Relaxed structures from a DFT study of Na on Zn's site at the perfect screw dislocation in ZnSe (F-43m)

They can include metastable forms and reference structures, such as a clean host or a free molecule. Learned potentials proposed many of the starting structures, and made any amorphous part.

The defect in the dipole's cell (NaSe288Zn287, charge -1), relaxed in r2SCAN:
576
Lattice="21.2817 -19.6264 2.0022 20.5827 19.6264 -2.0039 0 0 16.0278" pbc="T T T"
Zn 30.055 10.236 -0.96
Se 13.792 9.331 -0.806
Se 27.709 9.514 -0.77
Zn 13.808 6.878 -0.686
Se 16.104 12.603 -0.653
Se 20.758 9.392 -0.559
Zn 16.108 10.154 -0.645
Zn 23.069 10.235 -0.587
Zn 25.372 13.531 -0.631
Se 18.458 6.09 -0.514
Se 25.415 6.18 -0.532
Zn 20.766 6.936 -0.476
Se 23.062 12.693 -0.547
Zn 18.408 13.446 -0.54
Se 18.391 15.896 -0.41
Zn 20.685 16.747 -0.371
Se 23.102 2.873 -0.272
Zn 18.478 3.637 -0.327
Zn 25.404 3.722 -0.288
Se 20.608 19.196 -0.108
Se 20.953 -0.434 0.073
Zn 16.345 0.343 0.066
Zn 23.235 0.438 0.082
Se 14.082 -0.512 0.166
Se 27.834 -0.355 0.164
Zn 21.034 -2.88 0.334
Se 5.662 2.922 0.304
Se 25.714 -3.641 0.437
Zn 35.9 3.574 0.429
Zn 14.106 -2.933 0.542
Zn 28.044 -2.826 0.545
Se 33.61 2.725 0.632
Zn 7.931 3.798 0.583
Se 7.963 6.225 0.716
Se 30.4 -6.947 0.812
Zn 11.802 -6.168 0.908
Se 11.799 -3.728 0.938
Zn 31.216 6.96 0.888
Se 10.296 9.387 0.962
Se 31.25 9.426 0.999
Zn 32.744 -6.205 1.073
Se 32.752 -3.781 1.06
Zn 10.311 6.935 1.064
Se 9.467 -6.927 1.154
Na 28.942 3.669 1.241
Se 28.9 6.351 1.217
Zn 12.629 10.158 1.174
Se 12.675 2.723 1.321
Zn 26.555 10.281 1.274
Se 26.551 12.741 1.348
Zn 14.937 13.415 1.343
Zn 7.102 -2.853 1.422
Zn 35.045 -2.938 1.431
Se 14.969 6.044 1.35
Se 17.276 9.342 1.373
Se 24.241 9.441 1.407
Zn 19.585 10.187 1.44
Se 4.772 -3.635 1.531
Zn 14.978 3.578 1.534
Se 21.938 6.138 1.536
Zn 17.28 6.886 1.469
Zn 24.251 6.981 1.472
Se 19.581 12.642 1.461
Zn 21.886 13.486 1.469
Se 21.864 15.942 1.612
Se 19.657 2.828 1.708
Se 26.433 2.866 1.741
Zn 21.954 3.685 1.721
Se 35.04 -0.522 1.803
Se 6.892 -0.374 1.809
Zn 37.291 0.346 1.896
Zn 2.298 0.439 1.9
Zn 19.788 0.388 2.048
Se 17.512 -0.475 2.092
Se 24.379 -0.435 2.114
Zn 12.789 0.285 2.077
Zn 26.63 0.504 2.135
Zn 8.997 0.633 2.242
Se 20.031 -16.794 2.257
Zn 22.314 -15.931 2.251
Zn 4.487 3.747 2.321
Se 22.289 -13.483 2.438
Se 22.2 -3.703 2.359
Zn 17.568 -2.919 2.369
Zn 24.503 -2.868 2.408
Se 37.141 2.779 2.367
Zn 17.618 -12.742 2.503
Zn 24.587 -12.633 2.502
Zn 19.926 -9.442 2.532
Se 19.924 -6.99 2.512
Zn 22.228 -6.15 2.501
Se 15.276 -3.76 2.538
Se 15.316 -13.582 2.618
Se 17.622 -10.285 2.601
Se 24.589 -10.185 2.562
Se 26.904 -6.901 2.619
Zn 15.288 -6.202 2.636
Se 29.241 -3.635 2.61
Se 9.142 3.007 2.61
Zn 26.901 -9.349 2.689
Zn 12.985 -9.44 2.802
Zn 29.233 -6.089 2.774
Se 31.735 -0.504 2.769
Zn 32.401 3.6 2.79
Se 32.394 6.071 2.842
Se 12.975 -6.992 2.881
Zn 10.649 -2.851 2.97
Zn 31.599 -2.883 3.026
Zn 30.052 10.231 3.034
Se 33.906 -7.026 3.11
Se 11.478 6.084 3.115
Zn 8.3 -6.093 3.197
Se 10.776 -0.45 3.232
Zn 11.524 3.625 3.228
Zn 27.731 7.038 3.225
Se 13.793 9.33 3.205
Zn 13.808 6.877 3.322
Se 27.711 9.496 3.268
Se 36.211 -3.771 3.446
Se 8.305 -3.626 3.368
Se 20.758 9.392 3.447
Zn 16.11 10.152 3.362
Zn 23.069 10.235 3.415
Se 16.107 12.601 3.356
Zn 25.373 13.53 3.375
Se 30.137 2.876 3.531
Se 18.457 6.089 3.494
Se 25.414 6.188 3.477
Zn 20.765 6.936 3.527
Se 23.062 12.693 3.46
Zn 18.41 13.444 3.466
Zn 38.499 -2.92 3.607
Zn 3.583 -2.843 3.568
Se 16.182 2.775 3.591
Se 18.393 15.894 3.597
Zn 20.687 16.746 3.636
Zn 18.476 3.636 3.679
Zn 25.353 3.732 3.683
Se 23.072 2.868 3.773
Se 38.453 -0.476 3.883
Se 3.465 -0.39 3.871
Zn 33.734 0.269 3.892
Zn 40.723 0.391 3.926
Zn 5.721 0.501 3.862
Zn 30.031 0.555 3.925
Se 20.611 19.195 3.899
Se 20.944 -0.44 4.081
Zn 16.344 0.341 4.073
Zn 23.224 0.431 4.073
Se 23.49 -16.747 4.233
Se 14.081 -0.514 4.175
Se 27.844 -0.394 4.182
Zn 18.841 -15.985 4.291
Zn 21.03 -2.885 4.342
Se 5.664 2.923 4.311
Se 18.734 -3.736 4.384
Se 25.701 -3.655 4.444
Zn 35.939 3.579 4.427
Se 18.811 -13.534 4.484
Se 25.763 -13.438 4.507
Zn 21.109 -12.685 4.452
Se 21.106 -10.234 4.532
Se 23.41 -6.94 4.518
Zn 18.753 -6.186 4.515
Zn 16.448 -9.478 4.62
Zn 23.412 -9.39 4.559
Se 16.45 -7.025 4.629
Zn 25.722 -6.105 4.6
Zn 14.105 -2.935 4.55
Zn 28.028 -2.845 4.551
Se 33.663 2.712 4.639
Zn 7.932 3.8 4.589
Zn 14.133 -12.761 4.654
Zn 28.066 -12.601 4.701
Se 28.072 -10.159 4.714
Se 7.964 6.226 4.723
Se 14.137 -10.297 4.778
Se 30.399 -6.941 4.819
Zn 30.407 -9.392 4.93
Zn 11.8 -6.17 4.915
Se 11.798 -3.73 4.946
Zn 31.224 6.921 4.887
Se 10.296 9.391 4.968
Se 31.22 9.386 5.004
Zn 32.738 -6.184 5.08
Se 32.738 -3.752 5.065
Zn 10.312 6.938 5.071
Se 9.465 -6.932 5.163
Se 28.878 6.224 5.234
Zn 12.628 10.166 5.179
Se 12.675 2.722 5.328
Zn 26.545 10.292 5.281
Zn 14.938 13.415 5.349
Zn 7.103 -2.853 5.429
Zn 35.04 -2.941 5.443
Zn 28.862 3.788 5.376
Se 14.969 6.043 5.358
Se 17.277 9.342 5.38
Se 24.234 9.448 5.417
Zn 19.585 10.187 5.446
Se 26.549 12.745 5.359
Se 4.772 -3.636 5.539
Zn 14.978 3.577 5.542
Se 21.932 6.143 5.545
Zn 17.28 6.886 5.476
Zn 24.242 6.992 5.466
Se 19.581 12.642 5.468
Zn 21.886 13.486 5.475
Se 21.865 15.942 5.619
Se 19.642 2.826 5.724
Se 26.578 2.921 5.688
Zn 21.926 3.692 5.746
Se 35.019 -0.523 5.814
Se 6.893 -0.374 5.816
Zn 37.277 0.343 5.907
Zn 2.3 0.439 5.907
Se 17.509 -0.48 6.101
Se 24.393 -0.395 6.113
Zn 12.789 0.284 6.085
Zn 19.785 0.385 6.057
Zn 26.657 0.5 6.11
Zn 8.997 0.633 6.249
Se 20.031 -16.794 6.264
Zn 22.314 -15.932 6.258
Zn 4.49 3.747 6.327
Se 22.29 -13.484 6.445
Se 22.212 -3.687 6.366
Zn 17.564 -2.924 6.377
Zn 24.516 -2.842 6.41
Se 37.145 2.777 6.38
Zn 17.623 -12.737 6.509
Zn 24.588 -12.633 6.51
Zn 19.929 -9.437 6.54
Se 19.929 -6.984 6.52
Zn 22.234 -6.138 6.508
Se 15.271 -3.769 6.545
Se 15.321 -13.579 6.622
Se 17.625 -10.281 6.609
Se 24.59 -10.185 6.57
Se 26.904 -6.9 6.628
Zn 15.278 -6.213 6.642
Se 29.233 -3.635 6.617
Se 9.141 3.007 6.617
Zn 26.902 -9.349 6.698
Zn 32.453 3.615 6.708
Zn 12.965 -9.465 6.806
Zn 29.234 -6.092 6.784
Se 31.684 -0.449 6.754
Se 32.403 6.08 6.847
Se 12.964 -7.013 6.887
Zn 10.649 -2.852 6.978
Zn 31.572 -2.849 7.021
Zn 30.053 10.227 7.043
Se 33.904 -7.016 7.113
Se 11.477 6.084 7.122
Zn 8.3 -6.094 7.203
Se 10.776 -0.451 7.24
Zn 11.523 3.626 7.235
Se 13.793 9.331 7.207
Zn 13.808 6.878 7.327
Zn 27.711 7.027 7.252
Se 27.715 9.476 7.26
Se 8.305 -3.627 7.376
Se 30.07 3.023 7.376
Zn 16.109 10.154 7.368
Zn 23.063 10.239 7.425
Se 16.106 12.603 7.362
Zn 25.37 13.533 7.385
Se 36.212 -3.771 7.452
Se 18.455 6.09 7.503
Se 25.404 6.19 7.477
Zn 20.761 6.941 7.536
Se 20.754 9.395 7.457
Se 23.06 12.696 7.469
Zn 18.41 13.445 7.473
Zn 38.502 -2.921 7.613
Zn 3.583 -2.843 7.575
Se 16.179 2.774 7.602
Se 18.393 15.895 7.604
Zn 20.686 16.747 7.643
Zn 18.47 3.638 7.696
Zn 25.411 3.743 7.666
Zn 29.919 0.663 7.754
Se 23.123 2.878 7.758
Se 38.455 -0.477 7.885
Se 3.465 -0.391 7.878
Zn 33.717 0.295 7.889
Zn 40.725 0.39 7.93
Zn 5.721 0.501 7.87
Se 20.61 19.195 7.905
Se 20.953 -0.432 8.087
Zn 16.343 0.34 8.082
Zn 23.232 0.439 8.083
Se 23.493 -16.747 8.239
Se 14.08 -0.516 8.182
Se 27.822 -0.371 8.182
Zn 18.845 -15.986 8.302
Zn 21.035 -2.879 8.349
Se 5.663 2.922 8.319
Se 18.739 -3.731 8.391
Zn 35.917 3.581 8.426
Se 18.812 -13.533 8.491
Se 25.765 -13.437 8.514
Zn 21.11 -12.683 8.459
Se 21.108 -10.231 8.539
Se 23.414 -6.932 8.524
Zn 18.754 -6.182 8.521
Se 25.708 -3.639 8.45
Zn 16.449 -9.474 8.626
Zn 23.414 -9.384 8.566
Se 16.45 -7.022 8.636
Zn 25.726 -6.093 8.606
Zn 14.104 -2.937 8.557
Zn 28.039 -2.84 8.562
Se 33.619 2.726 8.621
Zn 7.932 3.799 8.597
Zn 14.145 -12.751 8.657
Zn 28.067 -12.599 8.709
Se 28.074 -10.157 8.722
Se 7.964 6.225 8.73
Se 14.135 -10.292 8.784
Se 30.401 -6.937 8.828
Zn 30.41 -9.389 8.938
Zn 11.799 -6.176 8.921
Zn 31.237 6.93 8.903
Se 11.797 -3.736 8.952
Se 10.297 9.39 8.975
Se 31.223 9.391 9.014
Zn 32.736 -6.162 9.079
Se 32.729 -3.727 9.057
Zn 10.312 6.937 9.078
Se 9.464 -6.939 9.168
Se 28.882 6.248 9.245
Zn 12.629 10.167 9.18
Se 12.672 2.72 9.335
Zn 26.549 10.279 9.284
Zn 7.102 -2.854 9.437
Zn 35.038 -2.93 9.442
Zn 28.842 3.82 9.353
Se 14.967 6.044 9.364
Se 17.274 9.344 9.387
Se 24.236 9.445 9.421
Se 26.55 12.735 9.361
Zn 14.936 13.422 9.353
Se 4.772 -3.635 9.547
Zn 14.973 3.578 9.55
Se 21.934 6.142 9.55
Zn 17.277 6.888 9.484
Zn 24.239 6.99 9.482
Zn 19.581 10.19 9.455
Se 19.579 12.644 9.476
Zn 21.884 13.488 9.484
Se 21.864 15.943 9.626
Se 19.666 2.831 9.725
Se 26.579 2.934 9.691
Zn 21.96 3.692 9.74
Se 35.015 -0.512 9.802
Se 6.893 -0.375 9.823
Zn 37.278 0.342 9.907
Zn 2.299 0.44 9.913
Se 17.515 -0.475 10.107
Se 24.397 -0.388 10.123
Zn 12.788 0.283 10.091
Zn 19.791 0.391 10.064
Zn 26.656 0.514 10.133
Se 20.039 -16.795 10.27
Zn 22.321 -15.93 10.264
Zn 8.998 0.632 10.256
Zn 4.488 3.747 10.335
Se 22.216 -3.682 10.374
Zn 17.567 -2.921 10.384
Zn 24.521 -2.837 10.422
Se 37.149 2.78 10.366
Se 22.292 -13.482 10.451
Zn 17.624 -12.737 10.515
Zn 24.59 -12.63 10.516
Zn 19.929 -9.435 10.546
Se 19.93 -6.981 10.526
Zn 22.235 -6.135 10.515
Se 15.319 -13.578 10.628
Se 17.624 -10.28 10.614
Se 24.592 -10.181 10.576
Se 26.906 -6.894 10.634
Se 15.274 -3.765 10.552
Se 29.24 -3.628 10.626
Se 9.141 3.006 10.625
Zn 26.903 -9.344 10.704
Zn 15.28 -6.209 10.65
Zn 32.454 3.629 10.717
Zn 12.97 -9.461 10.817
Zn 29.236 -6.087 10.792
Se 31.712 -0.453 10.79
Se 12.965 -7.009 10.895
Se 32.411 6.09 10.86
Zn 10.649 -2.855 10.983
Zn 31.584 -2.849 11.044
Se 33.905 -7.015 11.106
Se 11.477 6.083 11.128
Zn 30.057 10.227 11.059
Zn 8.3 -6.098 11.211
Se 10.776 -0.454 11.245
Zn 11.522 3.625 11.242
Se 13.792 9.332 11.212
Se 30.077 3.027 11.282
Zn 13.807 6.879 11.334
Zn 27.714 7.035 11.28
Se 27.716 9.482 11.267
Se 8.304 -3.631 11.382
Zn 16.107 10.156 11.376
Zn 23.063 10.236 11.433
Se 16.104 12.605 11.367
Zn 25.369 13.535 11.384
Se 36.208 -3.763 11.454
Se 18.456 6.091 11.507
Se 25.408 6.195 11.487
Zn 20.762 6.94 11.543
Se 20.754 9.394 11.462
Se 23.06 12.694 11.474
Zn 18.408 13.447 11.481
Zn 38.499 -2.917 11.618
Zn 3.581 -2.839 11.581
Se 16.182 2.776 11.604
Se 18.392 15.897 11.609
Zn 20.685 16.748 11.65
Zn 29.935 0.675 11.749
Zn 18.475 3.638 11.692
Zn 25.42 3.751 11.696
Se 23.132 2.881 11.764
Se 38.453 -0.473 11.889
Se 3.464 -0.388 11.884
Zn 33.742 0.281 11.909
Zn 40.723 0.393 11.936
Zn 5.721 0.502 11.876
Se 20.609 19.196 11.91
Se 20.956 -0.43 12.094
Zn 16.345 0.342 12.087
Zn 23.235 0.442 12.098
Se 23.491 -16.746 12.249
Se 14.082 -0.514 12.188
Se 27.834 -0.358 12.187
Zn 18.849 -15.983 12.3
Se 5.663 2.923 12.326
Se 18.742 -3.729 12.397
Zn 21.038 -2.876 12.357
Zn 35.958 3.59 12.419
Se 18.813 -13.531 12.496
Se 25.763 -13.437 12.52
Zn 21.112 -12.681 12.465
Se 21.11 -10.229 12.544
Se 23.416 -6.929 12.531
Zn 18.757 -6.179 12.528
Se 25.714 -3.633 12.459
Zn 16.452 -9.471 12.633
Zn 23.415 -9.382 12.572
Se 16.453 -7.019 12.643
Zn 25.728 -6.089 12.613
Zn 14.104 -2.935 12.564
Zn 28.046 -2.833 12.572
Se 33.677 2.721 12.58
Zn 7.931 3.798 12.604
Zn 14.153 -12.746 12.668
Zn 28.066 -12.601 12.715
Se 28.073 -10.159 12.727
Se 7.964 6.225 12.736
Se 14.139 -10.287 12.793
Se 30.401 -6.942 12.833
Zn 30.408 -9.393 12.944
Zn 11.8 -6.174 12.929
Zn 31.244 6.923 12.933
Se 11.798 -3.734 12.959
Se 10.296 9.388 12.982
Se 31.226 9.389 13.026
Zn 32.743 -6.185 13.082
Se 32.742 -3.757 13.06
Zn 10.311 6.935 13.085
Se 9.465 -6.938 13.176
Zn 12.629 10.161 13.189
Se 12.675 2.723 13.341
Zn 28.87 3.814 13.321
Se 28.888 6.245 13.255
Zn 26.54 10.299 13.284
Zn 7.102 -2.853 13.442
Se 14.968 6.045 13.37
Se 17.275 9.344 13.394
Se 24.236 9.442 13.427
Se 26.547 12.751 13.363
Zn 14.935 13.418 13.361
Zn 35.039 -2.926 13.452
Zn 17.279 6.888 13.491
Zn 24.244 6.984 13.505
Zn 19.583 10.188 13.463
Se 19.579 12.643 13.482
Zn 21.885 13.487 13.491
Se 4.771 -3.633 13.55
Zn 14.978 3.579 13.555
Se 21.934 6.142 13.555
Se 21.863 15.942 13.633
Se 19.655 2.829 13.725
Se 26.596 2.945 13.713
Zn 21.945 3.691 13.74
Se 35.027 -0.511 13.826
Se 6.892 -0.374 13.83
Zn 37.281 0.349 13.915
Zn 2.299 0.44 13.92
Se 17.513 -0.476 14.113
Se 24.401 -0.385 14.132
Zn 12.79 0.286 14.097
Zn 19.79 0.389 14.072
Zn 26.66 0.523 14.145
Se 20.027 -16.793 14.28
Zn 22.311 -15.931 14.273
Zn 8.997 0.633 14.263
Zn 4.487 3.747 14.341
Se 22.219 -3.681 14.38
Zn 17.566 -2.92 14.39
Zn 24.524 -2.834 14.432
Se 37.13 2.782 14.392
Se 22.289 -13.483 14.458
Zn 17.628 -12.732 14.523
Zn 24.587 -12.633 14.523
Se 19.933 -6.98 14.532
Zn 22.238 -6.133 14.522
Se 15.327 -13.572 14.636
Se 17.629 -10.276 14.62
Se 24.59 -10.184 14.582
Zn 19.933 -9.433 14.552
Se 26.904 -6.9 14.639
Se 15.273 -3.764 14.558
Se 29.242 -3.638 14.634
Se 9.142 3.007 14.632
Zn 26.901 -9.349 14.71
Zn 15.281 -6.209 14.657
Zn 32.534 3.572 14.661
Zn 12.969 -9.46 14.828
Zn 29.233 -6.094 14.798
Se 31.762 -0.545 14.808
Se 12.966 -7.007 14.902
Se 32.421 6.062 14.872
Zn 10.65 -2.851 14.99
Se 30.245 2.885 15.046
Se 33.906 -7.023 15.118
Zn 31.604 -2.916 15.063
Se 11.477 6.083 15.136
Zn 8.3 -6.092 15.217
Zn 11.524 3.625 15.249
Se 10.777 -0.451 15.251
Zn 27.721 7.066 15.302
Se 8.305 -3.625 15.388
Se 36.212 -3.768 15.46
Zn 38.5 -2.917 15.626
Zn 3.582 -2.843 15.589
Zn 29.941 0.603 15.637
Se 16.184 2.777 15.611
Se 38.458 -0.472 15.895
Se 3.463 -0.39 15.891
Zn 33.725 0.3 15.946
Zn 40.727 0.392 15.943
Zn 5.72 0.501 15.883
Se 23.49 -16.747 16.254
Zn 18.833 -15.986 16.317
Se 18.738 -3.731 16.403
Se 18.81 -13.533 16.506
Se 25.762 -13.438 16.527
Zn 21.109 -12.684 16.473
Se 23.415 -6.934 16.537
Zn 18.756 -6.181 16.534
Se 21.108 -10.232 16.552
Zn 16.454 -9.472 16.639
Zn 23.414 -9.386 16.579
Se 16.453 -7.019 16.649
Zn 25.728 -6.094 16.619
Zn 14.139 -12.748 16.678
Zn 28.065 -12.603 16.722
Se 28.071 -10.161 16.734
Se 14.144 -10.287 16.799
Zn 30.406 -9.397 16.951
